Task: estimate the G0W0@r2SCAN result for In1 Sc2 Te1 (R3̄m, No. 166).
Answer: lifetime of electrons at 2 eV by G0W0 3.36 fs, inelastic mean free path of electrons at 2 eV by G0W0 0.8 nm, inelastic mean free path of electrons at 5 eV by G0W0 0.6 nm, lifetime of holes at 2 eV by G0W0 3.5 fs and inelastic mean free path of holes at 2 eV by G0W0 1.5 nm